Calculated properties

MgZnO₂, Pmc2₁ phase, with 3.12% of O replaced by F (1.3 × 10^21 cm^-3) (ordered alloy, periodic array of neutral dopants, site beside 2 Mg and 2 Zn, at the undoped r2SCAN lattice, site symmetry m, no spin-orbit coupling) was studied in LAK on r2SCAN geometries (remark: not checked against measurements; another form is close in energy, and other methods may prefer it), where its dopant scattering strength for electrons 1.26 eV from the band edge at scattering vector 0.74 Å⁻¹, as rms matrix element times cell volume equals 47 eV Å³. Within TASK on r2SCAN geometries, β-Ga₂O₃:Ti (C2/m, [Ti] = 6.3×10²⁰ cm⁻³, on 1.67% of Ga sites) (uncharged dopants in a regular array, each next to 6 oxygen atoms, r2SCAN lattice as before doping, SOC ignored) (remark: not checked against measurements) is found to have a dopant scattering strength for electrons 0.92 eV from the band edge at scattering vector 0.56 Å⁻¹, as rms matrix element times cell volume of 45 eV Å³. HfS2 (P-3m1) with Br on 2.08% of the S sites (6.2×10²⁰ cm⁻³) (bulk layered crystal, periodic array of neutral dopants, at the undoped r2SCAN+rVV10 lattice, no spin-orbit coupling) was studied in r2SCAN on r2SCAN+rVV10 geometries (remark: not checked against measurements), where its dopant scattering strength for electrons 0.00 eV from the band edge at scattering vector 1.00 Å⁻¹, as rms matrix element times cell volume equals 30 eV Å³. GaAs (F-43m) with Al on 3.12% of the Ga sites (6.9×10²⁰ cm⁻³) (periodic array of neutral dopants, at the undoped r2SCAN lattice, no spin-orbit coupling) was studied in DFT-r2SCAN (remark: not checked against measurements), where its dopant scattering strength for electrons 0.42 eV from the band edge at scattering vector 0.96 Å⁻¹, as rms matrix element times cell volume equals 29 eV Å³. the 4H polytype of SiC (P6₃mc) in which selenium occupies 1.56% of the silicon sites (7.6×10²⁰ dopants per cm³) (charge-neutral periodic doping, quasicubic site bonded to 4 carbon atoms, cell fixed to the undoped r2SCAN lattice, dopant site symmetry 3m, no spin-orbit interaction) was studied in DFT-r2SCAN (remark: not checked against measurements; another form is close in energy, and other methods may prefer it), where its dopant scattering strength for electrons 0.00 eV from the band edge at scattering vector 1.18 Å⁻¹, as rms matrix element times cell volume equals 13 eV Å³. Within HSE06 on r2SCAN geometries, 4H-SiC (P63mc) with Pb on 6.25% of the Si sites (3.0×10²¹ cm⁻³) (periodic array of neutral dopants, site beside 4 C (hexagonal), at the undoped r2SCAN lattice, site symmetry 3m, no spin-orbit coupling) (remark: not checked against measurements; another form is close in energy, and other methods may prefer it) is found to have a dopant scattering strength for electrons 0.00 eV from the band edge at scattering vector 1.18 Å⁻¹, as rms matrix element times cell volume of 34 eV Å³. Within DFT-r2SCAN, anatase-phase TiO₂ (space group I41/amd) with 3.12% of the Ti atoms replaced by Sn (9.1×10²⁰ cm⁻³) (periodically repeated neutral dopants, lattice constants fixed at the undoped r2SCAN values, no SOC) (remark: not checked against measurements) is found to have a dopant scattering strength for electrons 0.12 eV from the band edge at scattering vector 0.66 Å⁻¹, as rms matrix element times cell volume of 64 eV Å³. substitutionally doped 2H-MoSe₂ (P63/mmc, Te on Se, site fraction 6.25%, N_Te = 2.0×10²¹ cm⁻³) (layered bulk, neutral dopants in a periodic supercell, undoped r2SCAN+rVV10 lattice parameters, without SOC) was studied in HSE06 on r2SCAN+rVV10 geometries (remark: not checked against measurements), where its dopant scattering strength for electrons 0.03 eV from the band edge at scattering vector 1.10 Å⁻¹, as rms matrix element times cell volume equals 12 eV Å³.